| Formula | Case | Theory | Remark | Molecular ΔE_ads (negative for binding) [eV] |
|---|---|---|---|---|
| amorphous Al2O3 with 7.2 OH per nm² | MoCl5 adsorbed on a full inhibitor layer of acetic acid (bound by AcOH + OH* → C2H3O2* + H2O; 5.4 per nm²), 1.11 nm² cell | optB88-vdW//r²SCAN+rVV10 | not checked against measurements; one patch of a glass that a learned potential made; the reference layer relaxed to a lower form; the slab has a lower form | -1.24 |